With MS-PBEl, we obtain for monoclinic Mg4In4Ga in Cm (remark: doubtful: it includes the strain energy of another functional's geometry) a mixing energy relative to Mg8Ga and In8Ga in the I4/mmm structure of -98.78 meV atom⁻¹.